According to r2SCAN, an ordered alloy with Bi substituting for 1 of 8 N atoms in AlN in P6_3mc (WZ structure, P3m1 Al8N7Bi cell, charge state q = 0, (10-10)[-12-10] shear loading, other σ_ij = 0) has a true shear stress (at 15.5% shear strain) of 8.86 GPa and a true shear stress (at 17.5% shear strain) of 8.81 GPa.
At the RPBE level, Pd2Al3 in P-3m1 (D5_13, shear on the (10-11) plane in the [-12-10] direction, remaining stresses relaxed to zero) (remark: the indices depend on the axes' setting, which may be turned 180° about c from the usual one) shows a true shear stress (at 1.4% shear strain) of 0.93 GPa, a true shear stress (at 3.5% shear strain) of 2.29 GPa, a true shear stress (at 7% shear strain) of 4.38 GPa, a true shear stress (at 10.5% shear strain) of 6.35 GPa, a true shear stress (at 14% shear strain) of 8.09 GPa and a true shear stress (at 17.5% shear strain) of 9.54 GPa.
At the PBEsol level, BAs in F-43m (in shear on (111) along [1-10], other stresses relaxed) shows a true shear stress (at 21% shear strain) of 18.0 GPa, a true shear stress (at 24.5% shear strain) of 19.2 GPa, a true shear stress (at 28% shear strain) of 19.9 GPa, a true shear stress (at 31.5% shear strain) of 20.1 GPa, a true shear stress (at 35% shear strain) of 19.8 GPa and a true shear stress (at 38.5% shear strain) of 19.1 GPa.
At the r2SCAN level, Co in P6_3/mmc (relaxed shear on the (0001) plane in the [1-100] direction at a fixed hydrostatic pressure of −2 GPa, stress and strain measured from equilibrium at that pressure) shows a true shear stress (at 7.9% shear strain) of 3.52 GPa, a true shear stress (at 8.8% shear strain) of 3.56 GPa, a true shear stress (at 9.2% shear strain) of 3.55 GPa and a true shear stress (at 9.6% shear strain) of 3.43 GPa.
At the RPBE level, CoFe in Pm-3m (fully relaxed (112)[-1-11] shear deformation) shows a true shear stress (at 1.4% shear strain) of 0.91 GPa, a true shear stress (at 3.5% shear strain) of 2.23 GPa, a true shear stress (at 7% shear strain) of 4.16 GPa, a true shear stress (at 10.5% shear strain) of 5.70 GPa, a true shear stress (at 14% shear strain) of 6.79 GPa and a true shear stress (at 17.5% shear strain) of 7.39 GPa.
At the PBEsol level, SnO2 in P4_2/mnm (rutile-type structure, shear on (001) along [010], other stresses relaxed) shows a true shear stress (at 21% shear strain) of 16.1 GPa, a true shear stress (at 24.5% shear strain) of 18.0 GPa, a true shear stress (at 28% shear strain) of 19.8 GPa, a true shear stress (at 31.5% shear strain) of 21.5 GPa, a true shear stress (at 33.2% shear strain) of 22.0 GPa and a true shear stress (at 35% shear strain) of 21.9 GPa.
According to r2SCAN, InAs in F-43m (fully relaxed (111)[-1-12] shear deformation) has a true shear stress (at 21% shear strain) of 5.58 GPa, a true shear stress (at 24.5% shear strain) of 6.24 GPa, a true shear stress (at 28% shear strain) of 6.77 GPa, a true shear stress (at 31.5% shear strain) of 6.96 GPa, a true shear stress (at 35% shear strain) of 6.90 GPa and a true shear stress (at 38.5% shear strain) of 6.41 GPa.
At the RPBE level, Ru in P6_3/mmc (fully relaxed (0001)[2-1-10] shear deformation) (remark: past the first instability in r2SCAN) shows a true shear stress (at 10.5% shear strain) of 15.4 GPa, a true shear stress (at 14% shear strain) of 17.3 GPa, a true shear stress (at 15.8% shear strain) of 17.6 GPa, a true shear stress (at 17.5% shear strain) of 17.4 GPa, a true shear stress (at 18.4% shear strain) of 17.0 GPa and a true shear stress (at 19.2% shear strain) of 16.6 GPa.
According to r2SCAN, GaP in F-43m (fully relaxed (111)[11-2] shear deformation) has a true shear stress (at 1.4% shear strain) of 0.66 GPa, a true shear stress (at 3.5% shear strain) of 1.59 GPa, a true shear stress (at 7% shear strain) of 3.01 GPa, a true shear stress (at 10.5% shear strain) of 4.24 GPa, a true shear stress (at 14% shear strain) of 5.30 GPa and a true shear stress (at 17.5% shear strain) of 6.18 GPa.
According to PBEsol, Mo2C in Pbcn (ζ-Fe2N-type structure, axes a < c < b, in shear on (010) along [100], other stresses relaxed) (remark: past the first instability in r2SCAN) has a true shear stress (at 17.5% shear strain) of 26.6 GPa, a true shear stress (at 21% shear strain) of 28.4 GPa, a true shear stress (at 24.5% shear strain) of 29.2 GPa, a true shear stress (at 28% shear strain) of 28.5 GPa and a true shear stress (at 31.5% shear strain) of 22.6 GPa.
At the r2SCAN level, an ordered alloy with Al substituting for 1 of 16 Ge atoms in Ge in Fd-3m (cell formula Ge15Al, SG F-43m, charge 0, shear plane (111), shear direction [11-2], other σ_ij = 0) shows a true shear stress (at 1.4% shear strain) of 0.46 GPa, a true shear stress (at 3.5% shear strain) of 1.19 GPa, a true shear stress (at 7% shear strain) of 2.29 GPa, a true shear stress (at 10.5% shear strain) of 3.36 GPa, a true shear stress (at 14% shear strain) of 4.28 GPa and a true shear stress (at 17.5% shear strain) of 5.10 GPa.
According to RPBE, Ti2AlN in P63/mmc (MAX-phase structure, in shear on (0001) along [1-100], other stresses relaxed) has a true shear stress (at 1.4% shear strain) of 1.71 GPa, a true shear stress (at 3.5% shear strain) of 4.20 GPa, a true shear stress (at 7% shear strain) of 7.92 GPa, a true shear stress (at 8.8% shear strain) of 9.40 GPa, a true shear stress (at 10.5% shear strain) of 10.5 GPa and a true shear stress (at 12.2% shear strain) of 11.0 GPa.
At the PBEsol level, W5Si3 in I4/mcm (structure type W5Si3, shear plane (110), shear direction [001], other σ_ij = 0) shows a true shear stress (at 21% shear strain) of 14.9 GPa, a true shear stress (at 24.5% shear strain) of 15.8 GPa, a true shear stress (at 26.2% shear strain) of 15.8 GPa and a true shear stress (at 28% shear strain) of -0.71 GPa.
At the r2SCAN level, TiAl in P4/mmm (L10 phase, relaxed shear along [100] on the (001) plane) (remark: run without spin, though a magnetic state lies lower at the highest stress; past the first instability in r2SCAN) shows a true shear stress (at 21% shear strain) of 18.0 GPa, a true shear stress (at 22% shear strain) of 18.0 GPa, a true shear stress (at 22.8% shear strain) of 17.9 GPa and a true shear stress (at 23.6% shear strain) of 17.6 GPa.
According to r2SCAN, BeTe in F-43m (in shear on (111) along [11-2], other stresses relaxed) has a true shear stress (at 1.4% shear strain) of 0.50 GPa, a true shear stress (at 3.5% shear strain) of 1.19 GPa, a true shear stress (at 7% shear strain) of 2.25 GPa, a true shear stress (at 10.5% shear strain) of 3.16 GPa, a true shear stress (at 14% shear strain) of 3.94 GPa and a true shear stress (at 17.5% shear strain) of 4.59 GPa.
At the r2SCAN level, Fe in Im-3m (fully relaxed (123)[-1-11] shear deformation) (remark: functionals differ widely for this metal) shows a true shear stress (at 1.4% shear strain) of 0.68 GPa, a true shear stress (at 3.5% shear strain) of 1.62 GPa, a true shear stress (at 7% shear strain) of 2.61 GPa, a true shear stress (at 10.5% shear strain) of 3.35 GPa, a true shear stress (at 14% shear strain) of 4.14 GPa and a true shear stress (at 17.5% shear strain) of 4.59 GPa.
According to RPBE, TiSi2 in P6_222 (C40 phase, pure shear stress on the (0001) plane in the [01-10] direction) has a true shear stress (at 21% shear strain) of 12.6 GPa, a true shear stress (at 23.3% shear strain) of 13.1 GPa, a true shear stress (at 24% shear strain) of 13.1 GPa, a true shear stress (at 24.5% shear strain) of 13.0 GPa, a true shear stress (at 25.4% shear strain) of 12.7 GPa and a true shear stress (at 26.2% shear strain) of 12.3 GPa.
According to PBEsol, BP in F-43m (fully relaxed (111)[11-2] shear deformation) has a true shear stress (at 21% shear strain) of 20.1 GPa, a true shear stress (at 24.5% shear strain) of 21.5 GPa, a true shear stress (at 28% shear strain) of 22.4 GPa, a true shear stress (at 31.5% shear strain) of 23.3 GPa, a true shear stress (at 35% shear strain) of 23.8 GPa and a true shear stress (at 38.5% shear strain) of 24.8 GPa.
According to PBEsol, PdSi in Pnma (MnP-type phase, lattice parameters b < a < c, shear deformation in the (101)[010] system with relaxation of the other stresses) has a true shear stress (at 1.4% shear strain) of 1.22 GPa, a true shear stress (at 3.5% shear strain) of 3.04 GPa, a true shear stress (at 7% shear strain) of 5.94 GPa, a true shear stress (at 10.5% shear strain) of 8.41 GPa, a true shear stress (at 12.2% shear strain) of 9.34 GPa and a true shear stress (at 14% shear strain) of 10.1 GPa.
At the r2SCAN level, Si3N4 in P31c (α-Si3N4-type, (0001)[-12-10] shear, other stresses relaxed) (remark: the indices depend on the axes' setting, which may be turned 180° about c from the usual one) shows a true shear stress (at 1.4% shear strain) of 1.90 GPa, a true shear stress (at 3.5% shear strain) of 4.76 GPa, a true shear stress (at 7% shear strain) of 9.47 GPa, a true shear stress (at 10.5% shear strain) of 14.1 GPa, a true shear stress (at 14% shear strain) of 18.6 GPa and a true shear stress (at 17.5% shear strain) of 22.9 GPa.
At the PBEsol level, Pd2Si in P-62m (structure type Fe2P, shear plane (11-20), shear direction [0001], other σ_ij = 0) shows a true shear stress (at 1.4% shear strain) of 1.53 GPa, a true shear stress (at 3.5% shear strain) of 3.78 GPa, a true shear stress (at 7% shear strain) of 7.34 GPa, a true shear stress (at 10.5% shear strain) of 10.4 GPa, a true shear stress (at 12.2% shear strain) of 11.4 GPa and a true shear stress (at 14% shear strain) of 12.3 GPa.
At the PBEsol level, Al3Sc in Pm-3m (L12 structure, under a constant hydrostatic tension of 2 GPa, in shear on (111) along [11-2], other stresses relaxed, stress and strain counted from the hydrostatic state) shows a true shear stress (at 1.4% shear strain) of 1.03 GPa, a true shear stress (at 3.5% shear strain) of 2.46 GPa, a true shear stress (at 7% shear strain) of 4.40 GPa, a true shear stress (at 10.5% shear strain) of 5.51 GPa, a true shear stress (at 12.2% shear strain) of 5.64 GPa and a true shear stress (at 13.1% shear strain) of 5.66 GPa.
According to PBEsol, GaSb in F-43m (relaxed (111)[11-2] shear, constant hydrostatic P = 4 GPa, stress and strain measured from the pressurized state) has a true shear stress (at 1.4% shear strain) of 0.36 GPa, a true shear stress (at 3.5% shear strain) of 0.87 GPa, a true shear stress (at 7% shear strain) of 1.61 GPa, a true shear stress (at 10.5% shear strain) of 2.19 GPa, a true shear stress (at 14% shear strain) of 2.56 GPa and a true shear stress (at 17.5% shear strain) of 2.73 GPa.
At the r2SCAN level, InP in P63mc (wurtzite structure, in shear on (0001) along [2-1-10], other stresses relaxed) shows a true shear stress (at 1.4% shear strain) of 0.39 GPa, a true shear stress (at 3.5% shear strain) of 0.98 GPa, a true shear stress (at 7% shear strain) of 1.93 GPa, a true shear stress (at 10.5% shear strain) of 2.83 GPa, a true shear stress (at 14% shear strain) of 3.64 GPa and a true shear stress (at 17.5% shear strain) of 4.35 GPa.
According to PBEsol, AuAl2 in Fm-3m (fluorite structure, (111)[11-2] shear, other stress components relaxed) (remark: past the first instability in r2SCAN) has a true shear stress (at 21% shear strain) of 8.74 GPa, a true shear stress (at 24.5% shear strain) of 9.22 GPa, a true shear stress (at 26.9% shear strain) of 9.44 GPa, a true shear stress (at 28% shear strain) of 9.42 GPa, a true shear stress (at 29.8% shear strain) of 9.14 GPa and a true shear stress (at 31.5% shear strain) of 8.77 GPa.
At the PBEsol level, NiAl in Pm-3m (fully relaxed (110)[1-10] shear deformation) shows a true shear stress (at 21% shear strain) of 6.32 GPa, a true shear stress (at 24.5% shear strain) of 7.41 GPa, a true shear stress (at 28% shear strain) of 8.42 GPa, a true shear stress (at 31.5% shear strain) of 9.63 GPa, a true shear stress (at 35% shear strain) of 11.3 GPa and a true shear stress (at 38.5% shear strain) of 13.3 GPa.
According to RPBE, AlP in F-43m (fully relaxed (111)[-1-12] shear deformation) has a true shear stress (at 21% shear strain) of 9.78 GPa and a true shear stress (at 24.5% shear strain) of 11.4 GPa.
At the RPBE level, Ga2O3 in R-3c (corundum phase, relaxed shear deformation on the (0001) plane in the [-1100] direction) shows a true shear stress (at 1.4% shear strain) of 0.86 GPa, a true shear stress (at 3.5% shear strain) of 2.14 GPa, a true shear stress (at 7% shear strain) of 4.21 GPa, a true shear stress (at 10.5% shear strain) of 6.04 GPa and a true shear stress (at 14% shear strain) of 7.50 GPa.
According to RPBE, GaN in F-43m (fully relaxed (111)[1-10] shear deformation) has a true shear stress (at 38.5% shear strain) of 16.4 GPa, a true shear stress (at 40.2% shear strain) of 16.1 GPa and a true shear stress (at 42% shear strain) of 15.4 GPa.